crystal	space group	system	functional	relative volume change [%]
rutile tungsten dioxide	-	1.5 GPa	r²SCAN	-0.448
LaYO3	R-3	at 6 GPa	HSE06	-4.542
Sr<sub>2</sub>Zn<sub>4</sub>Ga<sub>3</sub>Sn	P-4m2	6 GPa	r²SCAN	-8.575
Sn<sub>6</sub>Si<sub>3</sub>C	I-4m2	1 GPa	r²SCAN	-1.554
Cs<sub>2</sub>BaSrTe<sub>2</sub>F<sub>2</sub>	P4mm	1.5 GPa	HSE06	-5.337
SnSi<sub>8</sub>C	R3m	9 GPa	r²SCAN	-8.117
GaAl3B2N6	P3m1	at 10 GPa	r²SCAN	-3.850
GaCoF<sub>6</sub>	R-3	2.5 GPa	r²SCAN	-5.272
Mg<sub>2</sub>PbHg<sub>4</sub>Se<sub>7</sub>	R3m	2 GPa	HSE06	-3.862
MoW2Se3Te3	P3m1	at 1 GPa	r2SCAN+rVV10	-2.420
W<sub>6</sub>PtRh	P4/mmm	1.5 GPa	r²SCAN	-0.475
Ba<sub>2</sub>CoPtN	P4/mmm	2 GPa	PBEsol	-2.632